formula, symmetry, method, σ_abs/V for a small spherical nanoparticle in water at λ = 400–700 nm [μm²/μm³], σ_abs/V for a small spherical nanoparticle in water at λ = 700–1350 nm [μm²/μm³]
hexagonal Y3PtGa5, "P-62m, hexagonal", r²SCAN, 10, 3.9
tetragonal TiNb2V, "P4/mmm, tetragonal", r²SCAN, 12, 5.0
tetragonal CrCo2InC, "P4/mmm, tetragonal", r²SCAN, 16, 4.9
HfTiMnRu, F-43m, r²SCAN, 11, 4.8
tetragonal HfFeCoSi2, "I-4m2, tetragonal", r²SCAN, 15, 7.0
AgZn6Ga8, R-3, r²SCAN, 5.3, 1.8
tetragonal ZrFeCoSi2, "I-4m2, tetragonal", r²SCAN, 15, 7.1
tetragonal Ca2Zn7Al, "P-4m2, tetragonal", r²SCAN, 23, 3.8
Sr2Pt4In3Ge, P-4m2, r²SCAN, 28, 4.8
monoclinic SrZnSi, "C2/m, monoclinic", r²SCAN, 10, 3.1
orthorhombic Fe2Si, "Cmcm, orthorhombic", r²SCAN, 17, 6.3
tetragonal CaY3Rh4, "P4/mmm, tetragonal", r²SCAN, 26, 5.9